tetragonal Rb$_{2}$AsI$_{5}$ [I4mm, tetragonal]
functional: r2SCAN+rVV10
distance between the nearest arsenic and iodine atoms: 2.56 Å
distance between the nearest rubidium and iodine atoms: 3.89 Å

hexagonal Mg$_{3}$Ru$_{2}$CuSn$_{3}$ [P$\bar{6}$2m, hexagonal]
functional: DFT (r2SCAN)
average interband ε₂ between 800 and 2500 nm: 30

orthorhombic MnPdS$_{4}$ [Imma, orthorhombic]
functional: r2SCAN + spin-orbit coupling
magneto-crystalline anisotropy energy density K$_{MCA}$: 0.080 MJ/m³
magnetocrystalline anisotropy (MCA): 0.058 meV per magnetic atom

tetragonal Sc$_{4}$Co$_{5}$Al [P4/mmm, tetragonal]
functional: DFT (r2SCAN)
formation energy per atom: -0.31 eV per atom